Simulation summary

platinum lead germanide Pt₅PbGe (P4/mmm) | HSE06 hybrid DFT | electronic density of states near the Fermi level (within about 0.2 eV) 0.106 states/eV per atom | VRH shear modulus G 67.12 GPa | VRH-averaged elastic modulus E 181.0 GPa | elastic stiffness constant C11 275.7 GPa | elastic stiffness constant C12 189.0 GPa | elastic stiffness constant C13 147.8 GPa
niobium monoselenide (NbSe) (P4/nmm) | GGA-PBEsol (remark: doubtful) | mean Fermi velocity ⟨v_F⟩ 3.895 10⁵ m/s
LaCr4Se8 (R-3m), spins alternating (10-10) planes | HSEsol | computed bandgap energy 0.00 eV
Na4C4P3N (Pmm2) | r2SCAN meta-GGA (remark: doubtful) | directionally averaged hole effective mass (harmonic mean) 1.355 m_e
Mn2AlZn (P4/mmm) | SevenNet-0 (machine-learned potential) | elastic stiffness constant C44 77.79 GPa | Poisson's ratio (Voigt–Reuss–Hill average) 0.371 | longitudinal wave speed c_L in a polycrystal 4.614 km/s | transverse acoustic velocity v_T in polycrystalline form 2.090 km/s | θ_D^el 294.6 K
NaAg2AlCl6 (R3), +2.4% biaxial strain in the (10-10) plane, other dimensions held | DFT-LDA | computed direct gap E_g,dir 2.530 eV
Hf4Ru3Zn (P4/mmm), at 2 GPa | HSE06 hybrid DFT | computed bandgap energy 0.00 eV
LaPd6Sb (P4/mmm) | GGA-PBEsol | elastic stiffness constant C33 201.0 GPa | elastic stiffness constant C44 64.82 GPa | Poisson's ratio (Voigt–Reuss–Hill average) 0.349 | longitudinal wave speed c_L in a polycrystal 4.426 km/s | transverse acoustic velocity v_T in polycrystalline form 2.131 km/s | θ_D^el 278.0 K
zinc yttrium tin nitride ZnY₂SnN₄ (I4̄2m) | MS0 | directionally averaged hole effective mass (harmonic mean) 1.048 m_e
HfSeTe (P3m1) | rVV10 | incompressibility 31 GPa
Ga₂O₈P₂Sn (P3̄) | HSE06 hybrid DFT | computed bandgap energy 4.55 eV
Rb2CaMgSb2 (P-4m2) | optB88-vdW (remark: without LO-TO splitting) | ω_max(Γ) 222 1/cm
magnesium manganese silicide MgMnSi (P4/nmm) | GGA-PBEsol | orbital moment m_orb of the most strongly magnetic element 0.024 μB | Poisson's ratio (Voigt–Reuss–Hill average) 0.266 | longitudinal wave speed c_L in a polycrystal 6.734 km/s | transverse acoustic velocity v_T in polycrystalline form 3.800 km/s | θ_D^el 509.1 K
rubidium aluminum fluoride Rb₃AlF₆ (I4/m) | rMS-RPBEl (remark: doubtful: it includes the strain energy of another functional's geometry) | heat of formation -2.98 eV atom⁻¹
lanthanum scandium oxide LaSc₂O₄ (Cmcm) | LDA (VWN) | electronic density of states near the Fermi level (within about 0.4 eV) 0.298 states/eV per atom
Ni5CoPd3Pt (Pmm2) | HSE06 hybrid DFT (remark: doubtful: the cell isn't fully relaxed) | heat of formation -0.21 eV atom⁻¹
HgSe (P3221), +2.4% uniaxial strain along [1-100], other dimensions held | HSE06 hybrid DFT | computed direct gap E_g,dir 2.171 eV [experiment: unstrained HgSe (F-43m): band gap = 0.0 eV (zero-gap material)]
Be₂F₃I (Cm), +1% uniaxial strain along [010] | r²SCAN+D3(BJ) | elastic strain energy 0.528 meV per atom | uniaxial stress (tension positive) 1.097 GPa
titanium carbide Ti₆C (P3̄1m) | HSE12s | computed bandgap energy 0.00 eV
intermetallic MgMnCoPt (P4̄2m) | HSE12 | net spin moment 1.42 μB/atom
barium lanthanum bismuth oxide Ba₂LaBiO₆ (C2/m) | SevenNet-0 (machine-learned potential) | VRH shear modulus G 38.81 GPa | VRH-averaged elastic modulus E 103.3 GPa | Poisson's ratio (Voigt–Reuss–Hill average) 0.330 | longitudinal wave speed c_L in a polycrystal 4.751 km/s | transverse acoustic velocity v_T in polycrystalline form 2.392 km/s | θ_D^el 307.1 K
NaIn4I5 (R-3m), +1.2% biaxial strain in the (0001) plane | HSE06 hybrid DFT | computed direct gap E_g,dir 2.085 eV
B8 baria, -0.8% biaxial strain in the (11-20) plane | GGA-PBEsol | median optical transition energy 7.360 eV | elastic strain energy 1.183 meV per atom | average in-plane stress (tensile positive) -1.062 GPa
intermetallic Ti₆IrCu (Pm3̄) | GGA-PBEsol | electronic density of states near the Fermi level (within about 0.2 eV) 1.354 states/eV per atom